First-principles data

Calculations on B2 TiRu (r2SCAN-optimized geometry) with r2SCAN + Boltzmann transport with a constant mean free path (remark: this method missed its lab check; the bands' parts of the mean Hall coefficient nearly cancel, so unequal scattering could change even its sign) yield a n<sub>H</sub>(295 K) from the magnitude of the mean Hall coefficient of 2.82 ×10²² cm⁻³ and a Hall mobility μ<sub>H</sub> at 295 K per nanometer of mean free path of 1.34 cm² V⁻¹ s⁻¹.